Relaxed structures from a DFT study of an O vacancy near the interface of Al2O3 on GaN(0001)

They can include metastable forms and reference structures, such as a clean host or a free molecule. Learned potentials proposed many of the starting structures, and made any amorphous part.

A reaction's end (Al52Ga75H5N75O78, charge +1), relaxed in HSE06:
285
Lattice="11.4785 0 0 -0.4415 11.47 0 -0.3313 -0.3754 23.6772" pbc="T T T"
N 7.854 5.517 0.039
N 0.784 10.087 0.025
N 8.73 2.463 0.109
N 2.52 4.017 0.059
N 10.943 4.789 0.127
N 6.525 0.179 0.238
N 0.325 1.694 0.184
N 4.752 6.298 0.154
N 3.916 9.359 0.16
N 9.133 10.889 0.247
N 1.675 7.067 0.25
N 10.024 7.838 0.285
N 6.947 8.563 0.292
Ga 5.145 1.498 0.671
Ga 2.147 2.204 0.694
Ga 7.347 3.745 0.673
Ga 4.3 4.479 0.741
Ga 2.535 10.632 0.729
Ga 8.292 0.736 0.848
Ga 10.465 3.012 0.774
Ga 1.217 5.245 0.799
Ga 9.572 6.008 0.813
Ga 6.546 6.727 0.831
Ga 3.466 7.582 0.823
Ga 0.331 8.359 0.83
Ga 10.95 11.343 0.779
Ga 8.709 9.107 0.929
Ga 5.636 9.864 0.88
N 5.176 1.451 2.659
N 2.105 2.208 2.663
N 10.493 2.977 2.72
N 7.389 3.737 2.67
N 4.298 4.502 2.7
N 1.22 5.267 2.738
N 2.534 10.624 2.692
N 10.942 11.378 2.723
N 8.281 0.695 2.773
N 9.604 6.021 2.757
N 6.521 6.784 2.764
N 3.43 7.57 2.753
N 0.343 8.333 2.761
N 8.722 9.1 2.833
N 5.632 9.867 2.793
Ga 3.423 0.941 3.336
Ga 5.631 3.225 3.329
Ga 6.5 0.202 3.38
Ga 0.347 1.7 3.353
Ga 8.718 2.489 3.37
Ga 2.541 3.98 3.357
Ga 10.936 4.752 3.388
Ga 7.838 5.496 3.379
Ga 4.747 6.276 3.374
Ga 1.663 7.047 3.393
Ga 10.056 7.805 3.406
Ga 6.948 8.575 3.42
Ga 3.852 9.362 3.388
Ga 0.785 10.118 3.392
Ga 9.175 10.897 3.412
N 6.512 0.187 5.323
N 3.417 0.936 5.295
N 0.341 1.692 5.309
N 8.732 2.472 5.324
N 5.636 3.228 5.288
N 2.535 3.984 5.314
N 10.937 4.749 5.339
N 7.843 5.516 5.323
N 4.749 6.291 5.319
N 1.657 7.043 5.338
N 10.056 7.807 5.348
N 3.856 9.357 5.33
N 0.776 10.107 5.336
N 6.959 8.589 5.356
N 9.178 10.885 5.352
Ga 5.177 1.452 5.948
Ga 4.308 4.498 5.93
Ga 11.386 -0.083 5.991
Ga 8.282 0.685 5.968
Ga 2.097 2.201 5.968
Ga 10.503 2.962 5.975
Ga 7.398 3.736 5.957
Ga 1.219 5.26 5.985
Ga 9.606 6.022 5.972
Ga 6.523 6.795 5.957
Ga 3.422 7.567 5.958
Ga 0.34 8.323 5.987
Ga 8.739 9.094 5.979
Ga 5.627 9.873 5.963
Ga 2.534 10.631 5.974
N -0.08 -0.098 7.945
N 8.288 0.671 7.918
N 5.169 1.451 7.893
N 2.091 2.197 7.93
N 10.513 2.949 7.935
N 7.405 3.737 7.905
N 4.309 4.508 7.873
N 9.601 6.017 7.92
N 6.534 6.813 7.9
N 3.42 7.571 7.904
N 0.343 8.311 7.939
N 8.758 9.091 7.928
N 5.626 9.883 7.909
N 2.525 10.627 7.92
N 1.212 5.258 7.955
Ga 8.733 2.453 8.539
Ga 5.628 3.23 8.51
Ga 2.565 3.976 8.535
Ga 4.761 6.297 8.489
Ga 6.97 8.616 8.517
Ga 3.857 9.363 8.535
Ga 6.506 0.205 8.553
Ga 3.418 0.928 8.575
Ga 0.342 1.666 8.62
Ga 10.901 4.744 8.573
Ga 7.835 5.525 8.557
Ga 1.67 7.052 8.572
Ga 10.06 7.787 8.578
Ga 0.783 10.082 8.61
Ga 9.189 10.88 8.576
N 5.625 3.248 10.441
N 4.774 6.316 10.415
N 6.485 0.255 10.501
N 3.398 0.919 10.531
N 8.74 2.458 10.476
N 2.597 3.973 10.496
N 10.874 4.739 10.549
N 7.806 5.53 10.521
N 10.063 7.751 10.531
N 6.981 8.668 10.452
N 3.848 9.373 10.475
N 9.214 10.887 10.526
N 0.339 1.629 10.618
N 1.694 7.023 10.559
N 0.795 10.013 10.574
Ga 1.22 5.21 10.999
Ga 10.475 2.925 11.139
Ga 7.389 3.715 11.052
Ga 4.371 4.553 11.068
Ga 6.504 6.87 11.064
Ga 3.485 7.587 11.075
Ga 8.77 9.11 11.079
Ga 5.623 9.932 11.054
Ga 8.279 0.676 11.167
Ga 5.138 1.515 11.167
Ga 2.118 2.206 11.174
Ga 0.333 8.23 11.241
Ga 2.531 10.607 11.199
Ga 9.534 6.016 11.251
Ga -0.512 11.265 11.295
H 8.324 0.65 12.709
O 1.097 5.014 12.834
O 6.565 7.383 12.838
O 7.321 3.35 12.877
O 4.771 4.762 12.923
O 3.889 7.516 12.884
O 9.076 8.96 12.913
O 5.309 10.039 12.868
O 4.779 1.903 12.966
O 1.861 2.438 13.013
O 10.415 2.989 13.085
O 9.042 6.133 13.119
O -0.248 10.694 13.101
O 2.539 10.825 13.081
O 0.217 7.835 13.15
Al 8.146 7.664 13.627
Al 5.618 3.284 13.748
Al 0.55 3.553 13.769
Al 5.273 8.436 13.773
Al 8.739 2.885 13.887
Al 4.044 6.073 13.896
Al 0.849 6.37 13.925
Al 4.14 10.975 13.942
Al 10.576 9.187 14.055
Al 1.136 11.073 14.311
Al 2.898 2.357 14.468
O 2.445 6.182 14.742
O 8.688 1.316 14.767
O 6.964 8.621 14.822
O -0.27 5.264 14.851
Al 9.36 5.729 14.885
O 5.587 0.467 15.027
O 4.152 3.557 15.001
O 4.241 9.46 14.953
O 5.043 6.866 15.099
O 9.604 7.629 15.104
O 0.482 0.738 15.214
O 3.13 0.707 15.182
O 6.684 2.961 15.226
O 8.993 4.017 15.173
O 0.71 9.546 15.232
O 9.465 10.255 15.209
O 1.409 3.108 15.318
Al 10.201 0.509 15.369
Al 7.066 1.164 15.604
O 7.544 5.92 15.623
Al 7.982 9.64 15.885
Al 6.517 7.277 16.013
Al 7.483 4.207 16.276
Al 4.55 0.861 16.502
Al 2.476 6.503 16.479
Al 0.674 2.011 16.627
Al -0.124 5.157 16.648
Al 4.038 9.242 16.633
O 7.258 11.05 16.57
Al 4.349 3.949 16.722
O 10.372 1.53 16.797
O 0.767 6.655 16.828
O 2.667 8.204 16.858
Al 0.94 8.922 16.874
O 9.742 5.845 16.975
Al 9.576 7.615 17.017
O 7.917 8.276 17.065
O 6.196 1.435 17.22
O 3.834 2.359 17.295
O 5.928 4.529 17.35
O 5.423 8.187 17.318
O 3.232 5.215 17.416
O 10.714 8.894 17.442
O 0.108 3.639 17.493
O 4 10.784 17.482
H 6.184 8.694 17.659
O 8.515 3.83 17.776
Al 9.554 2.455 18.014
Al 7.167 0.334 18.092
O 1.519 1.407 18.136
O 1.527 9.801 18.441
O 8.531 1.16 18.721
Al 9.064 5.363 18.701
Al 3.279 2.317 18.972
O 9.662 7.223 19.023
Al 10.237 9.291 19.13
Al 1.518 -0.055 19.17
Al 5.893 4.658 19.169
O 5.925 10.799 19.284
O -0.661 11.011 19.292
Al 0.321 3.494 19.366
O 2.148 3.693 19.379
O 10.709 4.977 19.435
Al 2.946 5.339 19.366
O 4.684 6.064 19.43
O 1.66 6.645 19.443
O 8.633 10.053 19.423
Al 4.113 10.681 19.382
O 10.569 2.219 19.476
Al 5.172 7.756 19.53
O 3.749 8.84 19.476
O 3.387 0.598 19.603
Al 1.933 8.448 19.644
Al 9.862 0.515 19.689
O 4.797 3.312 19.663
O 7.524 5.24 19.702
Al -0.216 6.673 19.831
Al 7.037 9.505 19.834
O 0.099 8.498 20.092
O 1.574 -0.303 21.111
O 6.721 2.102 21.332
O 0.525 3.648 21.303
O 3.052 5.167 21.296
O 3.983 10.655 21.341
O 9.291 0.631 21.403
O 3.397 2.297 21.534
Al 5.23 2.949 21.544
O 5.808 4.774 21.54
O 2.041 8.637 21.469
O 8.945 3.868 21.58
O 10.734 6.314 21.557
O 4.932 7.665 21.608
O 7.199 9.674 21.62
Al 3.143 0.47 21.663
Al 7.589 5.136 21.655
O 7.955 6.969 21.701
O 10.009 9.259 21.738
Al 2.229 3.661 21.839
Al 0.466 9.584 21.759
Al 8.326 2.14 21.905
Al 10.593 4.517 21.927
Al 4.492 5.879 21.986
Al 3.652 9.045 21.991
Al 9.603 7.536 22.138
Al 8.728 10.462 22.094
Al 6.658 8.092 22.158
H -0.031 1.306 22.843
H 6.212 -0.237 22.896
H 1.348 6.72 22.91
N 3.079 0.519 23.64
N 5.251 2.879 23.644
